Computed values

At the DFT-HSE06 level, orthorhombic CsSbTeO<sub>6</sub> in Imma, orthorhombic shows an a-axis lattice thermal conductivity at 300 K (BTE, HSE06) of 6.28 W m-1 K-1, a phononic thermal conductivity κ<sub>ph</sub> parallel to the crystallographic b axis at 300 K from the BTE at the HSE06 level of 7.01 W m-1 K-1, a lattice thermal cond. κ<sub>latt</sub> ∥ c (T = 300 K, HSE06, Boltzmann eq.) of 6.14 W m-1 K-1, a mean free path above which phonons carry half of the heat at 300 K (Boltzmann transport, HSE06) of 27.5 nm, a κ<sub>L</sub>,avg (300 K, isotopically pure, BTE, HSE06) of 6.51 W m-1 K-1 and a four-phonon scattering rate normalized to the total rate for heat-carrying phonons at 300 K (BTE at the HSE06 level) of 17.0 %.